3R-Nb₂CS₂, 2D sheet, 1 ML | LDA | density of states within about 0.2 eV of the Fermi energy: 0.309 states/eV per atom